Relaxed structures from a DFT study of an O vacancy near the interface of amorphous ZrO2 on amorphous SiO2

They can include metastable forms and reference structures, such as a clean host or a free molecule. Learned potentials proposed many of the starting structures, and made any amorphous part.

A periodic cell (O149Si35Zr40, charge +1, net moment 1 μB), relaxed in r2SCAN:
224
Lattice="11 0 0 0 11 0 0 0 24.5741" pbc="T T T"
O 7.044 3.707 0.022
Zr 8.004 7.363 0.108
Si 7.999 2.391 0.171
Zr 3.256 10.761 0.266
O 0.792 8.677 0.526
O 1.165 3.317 0.571
O 7.032 1.28 0.923
Zr 4.303 7.561 0.938
O 9.293 2.838 1.084
Zr 10.538 4.7 1.111
O 6.219 7.959 1.231
O 1.552 0.291 1.306
Zr 10.754 10.319 1.277
O 9.017 8.748 1.408
O 8.677 5.872 1.5
Zr 7.25 10.115 1.485
O 3.934 0.883 1.915
O 9.033 0.167 2.01
O 3.346 9.251 1.958
Zr 2.2 2.14 2.107
O 0.595 5.897 2.321
O 4.12 3.369 2.528
O 3.395 6.68 2.53
Zr 5.642 1.973 2.72
O 0.206 1.602 3.009
O 7.363 3.032 3.001
O 0.188 9.157 3
O 5.822 10.815 2.959
Zr 9.249 1.932 3.138
O 9.788 4.163 3.242
Zr 7.832 5.016 3.212
Zr 1.658 7.712 3.288
O 7.497 9.122 3.309
Zr 9.316 8.291 3.431
O 1.651 3.571 3.602
Zr 3.716 10.469 3.559
Zr 3.903 5.041 3.732
O 5.903 5.476 3.7
O 2.532 1.021 3.978
O 8.184 0.613 4.41
Zr 0.317 5.063 4.357
O 8.324 6.657 4.365
O 10.91 7.168 4.476
O 2.725 8.801 4.59
O 5.341 1.736 4.667
O 2.161 6.008 4.708
Zr 6.7 10.106 4.898
Zr 1.098 1.943 5.064
O 9.989 2.36 5.249
O 4.699 10.217 5.295
O 3.837 3.899 5.438
O 9.201 9.107 5.355
O 7.607 4.42 5.502
O 6.168 8.183 5.548
O 0.268 0.129 5.683
O 4.457 6.33 5.683
Zr 6.525 6.209 5.788
O 1.252 3.888 5.94
O 10.184 5.333 6.091
Zr 9.195 0.363 6.153
Zr 9.836 7.368 6.317
Zr 4.161 8.422 6.267
Zr 4.463 2.184 6.424
O 2.417 1.602 6.705
Zr 9.046 3.652 6.655
Zr 2.826 5.247 6.727
O 7.291 10.679 6.772
O 8.068 6.778 7.146
O 0.496 8.095 7.217
O 8.417 1.845 7.283
Zr 0.885 10.145 7.286
O 2.81 9.711 7.494
O 4.889 0.565 7.663
O 5.939 2.885 7.684
O 3.247 7.054 7.651
O 9.845 10.321 7.842
O 0.108 3.157 7.918
O 3.436 3.696 8.037
O 5.131 8.781 8.03
O 1.27 5.575 8.09
O 5.845 5.766 8.171
Zr 6.785 0.985 8.353
Zr 1.887 2.262 8.649
O 8.846 4.248 8.601
O 0.904 0.496 8.794
Zr 1.68 7.463 8.934
Zr 7.81 6.06 9.075
Zr 4.044 10.356 9.127
Zr 10.853 4.676 9.336
Zr 5.128 4.003 9.371
O 9.824 6.536 9.361
Zr 4.91 7.368 9.458
O 3.376 1.312 9.657
O 8.45 1.129 9.775
O 3.201 8.515 9.827
O 0.436 8.957 9.758
O 6.103 10.472 9.761
O 6.957 7.624 9.93
Zr 10.115 10.783 9.856
O 3.801 5.78 10.058
O 5.993 2.223 10.183
O 6.89 4.65 10.319
O 1.381 3.528 10.371
O 1.078 6.252 10.601
Zr 8.001 2.923 10.728
O 9.073 9.267 10.824
O 9.865 3.751 11.005
Zr 10.424 7.66 11.085
O 4.007 3.649 11.172
Zr 7.063 9.374 11.188
O 10.858 0.921 11.251
O 5.131 8.316 11.45
O 3.902 10.586 11.44
Zr 4.226 1.677 11.593
Zr 2.614 5.079 11.627
Zr 0.249 2.628 12.076
O 8.963 6.628 12.075
Si 4.2 9.293 12.369
O 7.41 10.91 12.355
O 2.372 1.911 12.503
O 7.948 2.44 12.612
O 0.431 7.787 12.75
O 5.509 1.604 13.069
Si 7.073 1.212 13.243
O 1.025 4.363 13.175
O 3.53 5.925 13.16
O 7.277 8.206 13.179
O 2.953 8.683 13.186
Si 8.414 7.058 13.515
O 5.253 9.751 13.554
O 0.33 1.887 13.947
Si 1.872 1.436 14.009
O 2.038 10.867 14.154
Si 0.105 7.595 14.316
Si 6.185 8.689 14.341
O 7.739 5.89 14.393
O 9.662 4.184 14.515
O 9.502 7.818 14.453
Si 2.347 9.356 14.547
Si 0.265 4.574 14.649
Si 4.337 6.065 14.554
O 5.362 7.341 14.626
O 7.461 0.951 14.787
O 5.104 4.65 14.786
O 0.461 6.151 14.906
O 2.829 2.188 15.048
O 0.997 8.679 15.097
Si 8.434 4.813 15.399
O 7.072 9.418 15.48
O 3.443 9.294 15.729
O 3.409 6.286 15.883
O 0.743 3.857 16.013
O 7.237 3.884 16.012
Si 7.702 10.878 15.955
Si 5.609 3.946 16.167
O 5.004 2.456 16.411
O 9.251 10.966 16.442
Si 3.455 2.005 16.53
O 9.174 5.524 16.65
O 3.154 0.514 17.035
O 0.375 1.421 17.091
Si 3.402 9.944 17.21
O 6.891 0.256 17.295
Si 0.971 2.938 17.322
O 4.956 4.814 17.395
Si 4.072 6.186 17.368
O 2.577 2.924 17.535
O 5.157 7.354 17.645
Si 10.046 0.676 17.68
O 4.796 9.841 17.936
O 2.367 9.114 18.127
Si 8.864 5.813 18.207
O 7.355 6.293 18.339
Si 6.237 10.284 18.387
O 9.242 1.865 18.475
O 2.94 6.477 18.496
O 7.056 8.897 18.623
O 0.294 3.481 18.695
O 9.84 6.98 18.736
Si 6.342 7.441 18.739
O 10.34 10.534 18.8
O 8.914 4.448 19.053
Si 2.505 7.898 19.2
Si 9.82 3.153 19.299
O 6.079 0.078 19.76
O 1.079 7.701 19.868
Si 10.489 7.627 20.073
O 5.838 7.153 20.258
Si 9.969 9.994 20.299
O 3.541 8.344 20.383
O 8.459 10.441 20.738
Si 7.133 0.351 20.927
O 7.417 1.926 20.926
O 9.794 2.901 20.918
O 10.239 6.512 21.259
Si 4.655 7.576 21.278
O 10.954 10.813 21.338
Si 8.437 2.801 21.809
O 3.907 6.296 21.932
O 7.769 4.238 22.109
O 6.363 0.001 22.3
O 5.342 8.543 22.419
Si 0.429 0.309 22.792
O 0.987 1.851 22.81
O 5.181 4.215 22.837
Si 10.595 6.724 22.826
O 1.048 7.513 22.77
O 2.569 4.112 22.988
Si 3.861 5.132 23.071
Si 6.076 9.742 23.232
O 1.731 10.277 23.167
O 8.59 2.054 23.258
Si 6.69 4.599 23.266
O 9.466 7.685 23.417
O 6.837 6.146 23.635
Si 1.937 2.813 23.734
Si 1.602 8.662 23.726
O 10.648 5.431 23.834
O 10.409 0.003 23.983
O 7.443 9.342 24.013
O 3.183 8.598 24.076
O 3.058 1.824 24.374
O 3.942 5.88 24.504
O 5.221 10.259 24.534

A periodic cell (O149Si35Zr40, charge +1, net moment 1 μB), relaxed in r2SCAN:
224
Lattice="11 0 0 0 11 0 0 0 24.5741" pbc="T T T"
O 7.045 3.714 0.025
Zr 8.04 7.377 0.118
Si 8.004 2.4 0.182
Zr 3.287 10.809 0.263
O 1.195 3.326 0.546
O 0.743 8.711 0.477
O 7.042 1.288 0.926
Zr 4.319 7.611 0.932
O 9.311 2.838 1.068
Zr 10.593 4.699 1.185
O 6.254 7.981 1.201
O 1.57 0.324 1.257
Zr 10.777 10.358 1.304
O 9.046 8.746 1.4
O 8.701 5.884 1.495
Zr 7.273 10.129 1.505
O 3.961 0.908 1.896
O 3.362 9.283 1.947
O 9.047 0.177 2.014
Zr 2.225 2.179 2.111
O 0.619 5.959 2.321
O 4.172 3.387 2.515
O 3.439 6.716 2.516
Zr 5.672 1.987 2.741
O 0.221 1.609 2.992
O 7.392 3.053 2.998
O 0.214 9.172 2.986
O 5.841 10.819 2.958
Zr 9.274 1.952 3.15
O 9.823 4.19 3.239
Zr 7.856 5.039 3.225
Zr 1.683 7.715 3.291
O 7.525 9.127 3.309
Zr 9.348 8.301 3.448
O 1.657 3.625 3.453
Zr 3.728 10.499 3.568
Zr 3.93 5.056 3.724
O 5.93 5.497 3.688
O 2.568 1.077 3.977
O 8.202 0.627 4.404
Zr 0.363 5.078 4.404
O 8.352 6.672 4.376
O 10.934 7.19 4.503
O 2.731 8.837 4.584
O 5.369 1.731 4.679
O 2.192 6.051 4.673
Zr 6.721 10.105 4.908
Zr 1.14 2.063 5.062
O 9.993 2.403 5.247
O 4.722 10.212 5.283
O 3.858 3.886 5.401
O 9.224 9.129 5.356
O 7.617 4.428 5.507
O 6.179 8.178 5.535
O 0.287 0.212 5.66
O 4.472 6.306 5.682
Zr 6.529 6.211 5.805
O 1.249 3.938 5.897
Zr 9.22 0.405 6.145
O 10.166 5.369 6.121
Zr 9.832 7.38 6.345
Zr 4.161 8.405 6.252
Zr 4.468 2.2 6.431
O 2.416 1.627 6.717
Zr 9.055 3.679 6.671
Zr 2.776 5.194 6.697
O 7.32 10.681 6.775
O 8.054 6.798 7.169
O 0.504 8.127 7.222
Zr 0.933 10.176 7.211
O 8.409 1.867 7.271
O 2.848 9.719 7.43
O 4.895 0.568 7.644
O 3.223 7.036 7.622
O 5.939 2.893 7.698
O 9.904 10.37 7.827
O 3.436 3.698 8.037
O 5.128 8.778 8.008
O 1.259 5.55 8.104
O 0.061 3.045 8.159
O 5.848 5.768 8.194
Zr 6.791 0.989 8.345
O 8.826 4.257 8.622
Zr 1.869 2.263 8.663
O 1.038 0.404 8.806
Zr 1.669 7.449 8.909
Zr 7.816 6.067 9.104
Zr 4.013 10.383 9.099
O 9.841 6.556 9.33
Zr 5.129 4.008 9.382
Zr 10.863 4.655 9.366
Zr 4.899 7.383 9.437
O 3.42 1.35 9.675
O 6.077 10.48 9.742
O 8.453 1.108 9.77
O 3.187 8.534 9.789
O 0.436 8.943 9.798
Zr 10.173 10.773 9.833
O 6.937 7.647 9.913
O 3.798 5.795 10.079
O 6.01 2.229 10.197
O 6.889 4.651 10.335
O 1.423 3.568 10.456
O 1.088 6.259 10.598
Zr 8.017 2.917 10.704
O 9.086 9.287 10.819
O 9.863 3.777 11.052
Zr 10.425 7.647 11.06
Zr 7.065 9.386 11.132
O 10.896 0.968 11.198
O 4.032 3.673 11.214
O 5.112 8.333 11.442
O 3.888 10.603 11.45
Zr 4.237 1.691 11.6
Zr 2.622 5.101 11.628
O 8.885 6.614 11.95
Zr 0.257 2.653 12.08
Si 4.174 9.3 12.358
O 7.359 10.879 12.368
O 2.382 1.905 12.536
O 7.969 2.412 12.594
O 0.409 7.609 12.761
O 5.516 1.615 13.099
O 7.244 8.183 13.131
O 2.894 8.69 13.142
Si 7.076 1.206 13.231
O 1.004 4.356 13.249
O 3.478 5.927 13.242
Si 8.347 6.989 13.403
O 5.191 9.723 13.591
Si 1.844 1.418 14.011
O 0.307 1.876 13.954
O 7.657 5.769 14.206
O 1.984 10.848 14.186
Si 0.051 7.497 14.318
Si 6.172 8.661 14.303
O 9.436 7.676 14.399
Si 2.266 9.32 14.507
O 9.647 4.17 14.592
Si 4.334 6.049 14.598
O 5.383 7.304 14.634
Si 0.253 4.54 14.709
O 7.509 0.932 14.771
O 5.06 4.608 14.818
O 0.434 6.112 15.038
O 0.902 8.654 15.047
O 2.781 2.142 15.095
Si 8.338 4.801 15.314
O 7.072 9.378 15.445
O 3.343 9.217 15.712
O 7.22 3.796 15.944
Si 7.697 10.828 15.908
O 3.532 6.3 16.012
O 0.696 3.799 16.087
Si 5.604 3.866 16.154
O 5.001 2.383 16.399
O 9.25 10.832 16.426
Si 3.456 1.948 16.542
O 8.854 5.697 16.573
O 3.247 0.454 17.073
O 0.388 1.307 17.084
O 6.88 0.227 17.245
Si 3.429 9.877 17.17
Si 0.969 2.836 17.343
O 5.029 4.697 17.448
Si 4.297 6.154 17.437
Si 10.072 0.528 17.63
O 2.57 2.833 17.577
O 5.567 7.141 17.653
O 4.864 9.633 17.812
Si 8.928 5.669 18.165
O 2.407 9.132 18.183
Si 6.228 10.254 18.332
O 9.255 1.625 18.528
O 10.311 6.438 18.614
O 3.232 6.572 18.602
O 0.268 3.321 18.732
O 7.139 8.957 18.691
O 8.825 4.184 18.752
O 10.392 10.361 18.764
O 7.793 6.481 18.91
Si 6.545 7.459 18.892
Si 9.768 2.99 19.256
Si 2.675 7.958 19.257
O 5.995 0.091 19.68
O 1.23 7.667 19.92
Si 10.788 7.068 19.986
O 5.854 7.219 20.329
Si 9.93 10.201 20.295
O 3.607 8.47 20.481
O 8.417 10.539 20.673
Si 7.016 0.384 20.876
O 7.299 1.955 20.916
O 9.687 2.878 20.877
O 10.414 6.232 21.284
O 10.943 10.889 21.323
Si 4.679 7.61 21.36
Si 8.348 2.805 21.806
O 3.883 6.317 21.913
O 7.732 4.261 22.103
O 6.301 10.95 22.239
O 5.372 8.499 22.536
O 1.027 7.567 22.734
Si 0.431 0.356 22.823
O 0.976 1.894 22.785
O 5.17 4.25 22.85
Si 10.636 6.691 22.867
O 2.56 4.145 22.959
Si 3.847 5.164 23.075
O 1.717 10.31 23.119
O 8.533 2.048 23.236
O 9.399 7.612 23.249
Si 6.677 4.624 23.295
Si 6.11 9.744 23.271
Si 1.953 2.835 23.714
O 6.832 6.163 23.669
Si 1.591 8.711 23.709
O 10.718 5.457 23.903
O 10.393 0.034 23.977
O 7.504 9.388 24.004
O 3.166 8.645 24.065
O 3.093 1.833 24.288
O 3.916 5.932 24.488
O 5.257 10.271 24.557

A periodic cell (O149Si35Zr40, charge +2), relaxed in HSE06:
224
Lattice="11 0 0 0 11 0 0 0 24.5741" pbc="T T T"
O 7.008 3.744 0.1
Zr 8.029 7.401 0.105
Si 7.952 2.419 0.227
Zr 3.262 10.873 0.249
O 0.572 8.78 0.286
O 1.206 3.329 0.596
Zr 4.284 7.709 0.924
O 6.996 1.298 0.952
O 9.287 2.843 1.069
O 1.53 0.341 1.189
Zr 10.605 4.717 1.21
O 6.226 8.034 1.202
Zr 10.737 10.376 1.231
O 8.991 8.752 1.386
O 8.721 5.885 1.46
Zr 7.243 10.131 1.518
O 3.92 0.934 1.897
O 3.322 9.319 1.941
O 9.029 0.183 1.984
Zr 2.171 2.162 2.156
O 0.647 5.937 2.339
O 3.461 6.765 2.518
O 4.163 3.417 2.565
Zr 5.645 2.012 2.76
O 0.223 9.129 2.876
O 0.199 1.58 2.987
O 7.379 3.058 2.999
O 5.814 10.839 2.955
Zr 9.273 1.946 3.142
O 9.823 4.198 3.233
Zr 7.878 5.034 3.192
Zr 1.697 7.715 3.312
O 7.547 9.192 3.327
Zr 9.361 8.339 3.447
O 1.598 3.575 3.486
Zr 3.711 10.509 3.569
Zr 3.985 5.112 3.735
O 5.966 5.543 3.662
O 2.532 1.06 3.98
O 8.352 6.702 4.318
O 8.229 0.643 4.407
Zr 0.389 5.075 4.4
O 10.949 7.199 4.484
O 2.733 8.847 4.577
O 5.361 1.732 4.689
O 2.219 6.046 4.666
Zr 6.705 10.164 4.903
Zr 1.141 2.075 5.094
O 10.009 2.42 5.244
O 9.287 9.126 5.348
O 4.709 10.216 5.267
O 3.895 3.923 5.404
O 7.627 4.467 5.462
O 6.198 8.236 5.525
O 0.3 0.239 5.706
O 4.523 6.339 5.665
Zr 6.578 6.283 5.719
O 1.275 3.958 5.904
O 10.176 5.372 6.073
Zr 9.231 0.431 6.157
Zr 9.861 7.38 6.319
Zr 4.177 8.423 6.251
Zr 4.488 2.241 6.445
Zr 9.04 3.708 6.624
O 2.45 1.669 6.716
Zr 2.797 5.199 6.694
O 7.337 10.717 6.753
O 8.079 6.791 7.136
O 0.502 8.128 7.226
Zr 0.925 10.172 7.235
O 8.423 1.896 7.263
O 2.848 9.727 7.432
O 4.918 0.593 7.643
O 3.229 7.042 7.593
O 5.961 2.905 7.708
O 9.908 10.396 7.834
O 3.471 3.712 8.04
O 5.136 8.779 7.996
O 1.28 5.565 8.102
O 0.121 3.051 8.187
Zr 6.809 1.007 8.34
O 5.86 5.775 8.251
O 8.891 4.308 8.549
Zr 1.903 2.264 8.655
O 1.043 0.42 8.797
Zr 1.698 7.46 8.896
Zr 7.838 6.056 9.074
Zr 4.045 10.38 9.078
Zr 5.171 4.018 9.385
Zr 10.889 4.662 9.355
O 9.852 6.55 9.36
Zr 4.937 7.388 9.428
O 3.426 1.326 9.679
O 6.114 10.473 9.711
O 8.464 1.107 9.768
O 3.223 8.531 9.77
O 0.457 8.945 9.78
Zr 10.197 10.784 9.833
O 6.968 7.639 9.899
O 3.845 5.806 10.094
O 6.026 2.224 10.197
O 6.961 4.613 10.305
O 1.451 3.59 10.472
O 1.125 6.277 10.582
Zr 8.029 2.877 10.74
O 9.118 9.295 10.811
O 9.877 3.735 11.023
Zr 10.449 7.652 11.046
Zr 7.097 9.382 11.091
O 10.906 0.975 11.197
O 4.049 3.664 11.191
O 5.155 8.342 11.426
O 3.938 10.603 11.44
Zr 4.247 1.687 11.584
Zr 2.661 5.112 11.588
O 8.927 6.616 11.949
Zr 0.292 2.659 12.054
Si 4.206 9.297 12.342
O 7.346 10.841 12.371
O 2.409 1.886 12.552
O 7.954 2.372 12.617
O 0.408 7.578 12.762
O 5.506 1.583 13.097
O 7.273 8.164 13.123
O 2.909 8.692 13.104
Si 7.057 1.162 13.234
O 3.489 5.905 13.236
O 1.005 4.327 13.267
Si 8.372 6.968 13.392
O 5.199 9.682 13.605
O 0.304 1.877 13.932
Si 1.823 1.382 13.996
O 7.677 5.728 14.166
O 1.903 10.808 14.156
Si 0.059 7.451 14.313
Si 6.191 8.618 14.282
O 9.447 7.634 14.417
Si 2.258 9.296 14.466
O 9.652 4.118 14.605
Si 4.362 6.009 14.574
O 5.424 7.251 14.614
Si 0.251 4.5 14.71
O 7.481 0.877 14.786
O 5.05 4.546 14.785
O 0.928 8.595 15.045
O 2.721 2.051 15.149
O 0.422 6.069 15.053
Si 8.318 4.738 15.267
O 7.079 9.326 15.45
O 3.34 9.234 15.671
O 7.21 3.707 15.867
Si 7.685 10.77 15.904
O 3.61 6.27 16.016
O 0.667 3.782 16.129
Si 5.599 3.781 16.098
O 4.974 2.312 16.381
O 9.267 10.816 16.404
Si 3.435 1.877 16.57
O 8.771 5.618 16.574
O 0.353 1.301 17.119
Si 3.448 9.82 17.15
O 3.236 0.399 17.158
O 6.963 0.138 17.305
Si 0.967 2.827 17.365
O 5.081 4.61 17.413
Si 4.385 6.075 17.423
Si 10.172 0.344 17.593
O 2.555 2.781 17.611
O 5.665 7.027 17.708
O 4.903 9.556 17.74
Si 8.881 5.476 18.142
O 2.441 9.024 18.145
Si 6.229 10.173 18.356
O 8.739 3.928 18.614
O 10.386 5.987 18.621
O 3.301 6.463 18.58
O 0.253 3.275 18.785
O 7.128 8.891 18.785
O 10.372 10.215 18.776
O 9.496 1.35 18.942
O 7.907 6.407 18.976
Si 6.615 7.364 18.961
Si 2.728 7.848 19.201
Si 9.779 2.972 19.363
O 5.922 0.072 19.656
O 1.251 7.451 19.792
Si 0.078 6.462 19.932
Si 9.777 0.012 20.078
O 5.896 7.12 20.378
O 3.626 8.386 20.426
O 8.338 10.663 20.644
Si 6.895 0.432 20.874
O 7.196 2.009 20.91
O 9.579 2.984 20.953
O 10.834 0.268 21.22
O 10.558 5.991 21.318
Si 4.69 7.563 21.356
Si 8.201 2.86 21.856
O 3.865 6.292 21.9
O 7.608 4.312 22.156
O 6.219 10.958 22.232
O 5.332 8.499 22.515
O 0.985 7.625 22.622
Si 0.371 0.489 22.771
O 0.939 2.011 22.794
Si 10.678 6.658 22.876
O 2.508 4.206 22.997
O 5.095 4.26 22.973
O 1.613 10.377 22.951
Si 3.793 5.21 23.123
O 9.332 7.444 23.155
O 8.408 2.077 23.251
Si 6.071 9.738 23.264
Si 6.596 4.659 23.395
Si 1.511 8.812 23.589
Si 1.942 2.88 23.746
O 6.739 6.194 23.76
O 10.349 0.134 23.923
O 10.84 5.49 23.957
O 7.476 9.386 23.971
O 3.062 8.762 24.052
O 3.089 1.845 24.231
O 3.833 6.053 24.483
O 5.214 10.246 24.548

A periodic cell (O149Si35Zr40, charge +1, net moment 1 μB), relaxed in HSE06:
224
Lattice="11 0 0 0 11 0 0 0 24.5741" pbc="T T T"
O 7.01 3.75 0.106
Zr 8.041 7.408 0.094
Si 7.955 2.424 0.224
Zr 3.251 10.853 0.259
O 0.625 8.789 0.353
O 1.196 3.328 0.607
Zr 4.286 7.695 0.931
O 6.999 1.304 0.956
O 9.285 2.849 1.077
O 1.527 0.347 1.224
Zr 10.603 4.723 1.193
O 6.211 8.058 1.22
Zr 10.739 10.378 1.239
O 8.991 8.765 1.392
O 8.715 5.897 1.478
Zr 7.237 10.129 1.514
O 3.923 0.929 1.911
O 9.027 0.191 1.993
O 3.323 9.321 1.95
Zr 2.183 2.167 2.149
O 0.643 5.945 2.344
O 3.452 6.764 2.533
O 4.166 3.416 2.563
Zr 5.646 2.009 2.758
O 0.208 9.143 2.907
O 0.199 1.601 3.009
O 7.375 3.061 3.008
O 5.816 10.842 2.962
Zr 9.269 1.951 3.143
O 9.815 4.201 3.245
Zr 7.876 5.037 3.187
Zr 1.684 7.72 3.31
O 7.543 9.193 3.33
Zr 9.351 8.337 3.444
O 1.614 3.588 3.487
Zr 3.708 10.513 3.573
Zr 3.972 5.108 3.735
O 5.958 5.537 3.668
O 2.532 1.064 3.987
O 8.339 6.701 4.328
O 8.221 0.645 4.413
Zr 0.383 5.077 4.394
O 10.938 7.198 4.486
O 2.727 8.846 4.582
O 5.355 1.735 4.692
O 2.21 6.051 4.676
Zr 6.702 10.162 4.904
Zr 1.134 2.077 5.087
O 10 2.417 5.255
O 4.706 10.217 5.272
O 3.888 3.925 5.409
O 9.274 9.124 5.352
O 7.616 4.464 5.479
O 6.19 8.236 5.529
O 0.294 0.239 5.71
O 4.515 6.34 5.668
Zr 6.57 6.279 5.716
O 1.265 3.957 5.904
O 10.17 5.372 6.075
Zr 9.225 0.435 6.158
Zr 4.169 8.423 6.25
Zr 9.851 7.379 6.318
Zr 4.479 2.239 6.444
Zr 9.037 3.71 6.628
O 2.443 1.672 6.718
Zr 2.785 5.201 6.692
O 7.33 10.719 6.758
O 8.07 6.791 7.139
O 0.493 8.127 7.226
Zr 0.916 10.17 7.238
O 8.414 1.898 7.267
O 2.84 9.729 7.436
O 4.911 0.593 7.647
O 3.217 7.044 7.592
O 5.949 2.906 7.708
O 9.899 10.397 7.836
O 3.461 3.714 8.044
O 5.127 8.778 7.999
O 1.272 5.565 8.107
O 0.112 3.054 8.189
Zr 6.802 1.01 8.342
O 5.851 5.776 8.256
O 8.882 4.306 8.556
Zr 1.895 2.267 8.656
O 1.031 0.424 8.797
Zr 1.69 7.46 8.898
Zr 7.831 6.058 9.075
Zr 4.04 10.378 9.081
Zr 5.161 4.02 9.385
Zr 10.882 4.663 9.361
O 9.845 6.55 9.36
Zr 4.929 7.388 9.434
O 3.417 1.323 9.679
O 6.108 10.474 9.716
O 8.458 1.112 9.768
O 3.215 8.531 9.771
O 0.45 8.949 9.775
Zr 10.188 10.789 9.834
O 6.963 7.64 9.902
O 3.835 5.808 10.095
O 6.02 2.226 10.195
O 6.952 4.617 10.308
O 1.443 3.59 10.47
O 1.116 6.28 10.588
Zr 8.023 2.883 10.74
O 9.109 9.298 10.807
O 9.87 3.739 11.026
Zr 10.443 7.658 11.047
Zr 7.09 9.382 11.102
O 10.898 0.979 11.196
O 4.043 3.665 11.19
O 5.149 8.343 11.425
O 3.932 10.601 11.443
Zr 4.241 1.687 11.584
Zr 2.653 5.111 11.598
O 8.927 6.623 11.954
Zr 0.288 2.662 12.06
Si 4.205 9.297 12.349
O 7.354 10.849 12.368
O 2.404 1.894 12.544
O 7.95 2.376 12.614
O 0.402 7.619 12.757
O 5.505 1.58 13.088
O 7.27 8.167 13.123
O 2.918 8.686 13.116
Si 7.057 1.165 13.237
O 3.495 5.907 13.228
O 1.007 4.335 13.255
Si 8.372 6.975 13.4
O 5.21 9.69 13.599
O 0.309 1.88 13.93
Si 1.829 1.384 13.995
O 1.905 10.808 14.124
O 7.686 5.736 14.174
Si 0.057 7.477 14.311
Si 6.194 8.626 14.291
O 9.446 7.659 14.413
Si 2.265 9.305 14.475
O 9.657 4.126 14.596
Si 4.358 6.015 14.578
O 5.418 7.262 14.612
Si 0.253 4.516 14.707
O 7.477 0.883 14.786
O 5.051 4.555 14.781
O 0.427 6.087 15.023
O 0.928 8.613 15.047
O 2.746 2.04 15.133
Si 8.329 4.749 15.286
O 7.094 9.339 15.445
O 3.347 9.258 15.672
O 7.208 3.719 15.864
Si 7.705 10.782 15.912
O 3.585 6.273 16
O 0.696 3.803 16.111
Si 5.598 3.797 16.104
O 4.984 2.319 16.376
O 9.288 10.854 16.392
Si 3.446 1.877 16.568
O 8.795 5.62 16.573
O 0.369 1.339 17.085
O 3.224 0.405 17.16
Si 3.444 9.821 17.169
O 6.994 0.137 17.317
Si 0.987 2.861 17.364
O 5.061 4.629 17.404
Si 4.338 6.088 17.429
Si 10.195 0.387 17.586
O 2.578 2.803 17.589
O 5.604 7.063 17.694
O 4.916 9.595 17.722
O 2.448 9.013 18.141
Si 8.919 5.498 18.159
Si 6.247 10.166 18.358
O 8.773 3.924 18.593
O 3.26 6.454 18.578
O 10.346 6.045 18.669
O 10.415 10.241 18.743
O 0.295 3.278 18.786
O 7.125 8.869 18.772
O 7.801 6.322 18.934
Si 6.58 7.347 18.943
O 9.542 1.368 18.95
Si 2.634 7.817 19.224
Si 9.822 3.01 19.369
O 5.947 0.069 19.659
O 1.202 7.469 19.815
Si 10.695 6.954 19.978
Si 9.819 0.003 20.062
O 5.873 7.129 20.373
O 3.593 8.376 20.418
O 8.371 10.675 20.626
Si 6.931 0.437 20.866
O 7.213 2.016 20.914
O 9.601 2.988 20.961
O 10.864 0.245 21.224
O 10.549 6.019 21.312
Si 4.663 7.576 21.339
Si 8.223 2.871 21.85
O 3.873 6.302 21.928
O 7.616 4.316 22.164
O 6.259 10.965 22.229
O 5.319 8.52 22.5
O 1.002 7.595 22.688
Si 0.385 0.468 22.774
O 0.952 1.99 22.811
Si 10.675 6.617 22.825
O 2.517 4.197 23.02
O 5.1 4.259 22.978
O 1.631 10.364 22.994
Si 3.796 5.21 23.129
O 9.371 7.455 23.224
O 8.421 2.088 23.255
Si 6.065 9.746 23.251
Si 6.599 4.662 23.395
Si 1.522 8.784 23.621
Si 1.94 2.877 23.758
O 6.74 6.196 23.774
O 10.358 0.115 23.927
O 10.812 5.463 23.957
O 7.461 9.384 23.98
O 3.082 8.748 24.071
O 3.078 1.849 24.281
O 3.843 6.032 24.508
O 5.209 10.28 24.53
